| Formula | Symmetry | Functional | Remark | Magnetic moment [μ_B/atom] |
|---|---|---|---|---|
| Pd3Bi | I-4 | r²SCAN | - | 0.00 |
| Rb2NaBiF6 | Fm-3m | HSEsol | - | 0.00 |
| FeF3 | R-3 | r2SCAN+U | - | 0.00 |
| BaSi2O2N2 | Cmc21 | r2SCAN+rVV10 | - | 0.00 |
| ordered Sc0.25Ga0.75N | Pm-3m | r²SCAN | - | 0.00 |
| CrKI3 | Pnma | r²SCAN | - | 0.80 |
| LiNa8Te | Cmcm | GGA-PBE | - | 0.00 |
| NiBaN | Pnma | r²SCAN | - | 0.00 |
| CuTlSe | P4/nmm | HSE | - | 0.00 |
| UYbO2N | Pnma | r²SCAN | the magnetic order is undecided | 0.20 |
| Na3MgNbO5 | C2/c | r²SCAN | - | 0.00 |
| Sc2CoNi | Fm-3m | GGA-PBE | - | 0.00 |
| P4S14 | P-1 | r²SCAN | - | 0.00 |
| NOCl | Cm | HSE06+D3 | - | 0.00 |
| Hf2NiOs | Fm-3m | r²SCAN | - | 0.00 |
| A15 PtNb3 | Pm-3n | GGA-PBE | - | 0.00 |
| Ca2NiCoN2 | Pmmm | r²SCAN | - | 0.00 |
| CrAlF5 | Immm | r2SCAN+U+rVV10 | the magnetic order is undecided | 0.57 |
| TiCaF6 | R-3 | r²SCAN | - | 0.00 |
| Ni2LaLi4N3 | R-3m | r²SCAN | - | 0.00 |
| VMn2LiO6 | R3 | r2SCAN+rVV10 | - | 0.80 |
| LuCo5P3 | Pnma | r²SCAN | the magnetic order is undecided | 0.11 |
| BeMn2B2 | I4_1/amd | r²SCAN | - | 0.00 |
| CsFeUO5 | P-3m1 | GGA-PBEsol | - | 0.00 |